Calculated properties

## ordered Hf0.5Zr0.5Se2 (C2/m, #12)
rev-vdW-DF2 results
remark: doubtful: it includes the strain energy of another functional's geometry
formation energy: -1.39 eV atom⁻¹

## lutetium pyrosilicate (C2/m, #12)
PBE results
remark: doubtful: it includes the strain energy of another functional's geometry
formation energy: -3.20 eV atom⁻¹